{"formula": "Al2PtHf6", "sg": "P-62m, No. 189", "case": "at 8 GPa", "xc": "HSEsol", "theoretical electronic band gap [eV]": 0.00}
{"formula": "Pb3Ge11", "sg": "R3m, No. 160", "xc": "HSE06", "theoretical electronic band gap [eV]": 0.00}
{"formula": "SiGe3", "sg": "R3m", "xc": "PBEsol", "theoretical electronic band gap [eV]": 0.40}
{"formula": "GaMg2PN4", "sg": "Pmn2_1, No. 31", "case": "+0.8% biaxial strain in the (001) plane", "xc": "M05", "theoretical electronic band gap [eV]": 5.15}